{"compound": "SiC", "space_group": "P6_3mc", "system": "O_i at the 90° Si-core Shockley partial in the basal plane, 4H polytype, Burgers vector 1/3⟨1-100⟩, line along ⟨11-20⟩, glide plane (0001), core structure: glide set, with the single-period reconstruction, one defect per 12.3 Å of line", "method": "r2SCAN", "remark": "this method missed its lab check in Si; the clean core has a lower form, which was corrected for", "dislocation binding energy of the defect with charge 0, positive if attractive [eV]": 3.73}